Formula, Symmetry, System, Theory, Remark, Theoretical band gap [eV], measured
BaSc2Se4O12, P-1, -, HSE06 hybrid DFT, -, 5.64, -
Pd5Zn4Al, P4/mmm, -, HSE12+SOC, -, 0.00, -
TiMoS2Te2, P-6m2, at the lattice parameters of ZrMoS2Te2, r2SCAN+rVV10, -, 0.00, -
PtNi3Si4, Cmc2_1, shear strain of +2.25% between the [100] and [010] directions, DFT (PBEsol), -, 0.00, -
Sc4Bi3Te, Cmmm, -, r2SCAN meta-GGA, -, 0.00, -
TiZnGa, P63/mmc, -, DFT (PBEsol), -, 0.00, -
MoAl4, I4/m, -, HSE06 hybrid DFT, -, 0.00, -
In3AlO, Pm-3m, -, HSE06 hybrid DFT, -, 0.00, -
TiSnSSe3, Cm, -, optPBE-vdW, -, 0.00, -
MnNiCl6, P-31m, -, HLE16, -, 0.34, -
CrSbS4, -, nanosheet, HSE06 hybrid DFT, not the ground state, 0.00, -
CrTi2MoN4, R3m, -, OFR2, -, 0.00, -
Cr2Cu4Al5In3, C2, -, PBEsol+DMFT, -, 0.00, -
BaScCuSe3, Cmcm, -, DFT (PBEsol), -, 0.50, -
AgFeP, P4/nmm, under 1.5 GPa pressure, HSE06 hybrid DFT, -, 0.00, -
TiO2, I4_1/a, at the lattice parameters of NbO2, HSE06 hybrid DFT, -, 3.80, "unstrained TiO2 (anatase, I41/amd): band gap = 3.23 eV"
open-framework Si (Si24), -, shear strain of +3.38% between the [010] and [100] directions, HSE06 hybrid DFT, -, 1.03, "unstrained Si (open-framework Si24, Cmcm): band gap = 1.3 eV (quasidirect)"
La2GeBr2, P-3m1, shear strain of +2.25% between the [1-100] and [11-20] directions, r2SCAN+D3(BJ), -, 0.51, -
Al2CS, P-4m2, -, HISS, -, 1.62, -
R-Nb2O5, -, "(100) biaxial strain, ε = -0.75%", DD-r2SCANH, -, 4.56, unstrained Nb2O5 (phase not stated): band gap = 3.4 eV (approximate)
wurtzstannite Cu2CdGeS4, -, -, HSE06 hybrid DFT, -, 1.79, band gap = 2.05 eV (orthorhombic)
B-Ta2O5, C2/c, "(100) biaxial strain, ε = -1%", GW (G₀W₀@HSE06), -, 5.00, unstrained Ta2O5 (phase not stated): band gap = 3.9 eV
LaYO3, P-6m2, "+1.6% biaxial strain in the (0001) plane, other dimensions held", HSE06 hybrid DFT, -, 3.18, -
Rb2Se5, C2/m, -, HSE06 hybrid DFT, -, 1.75, -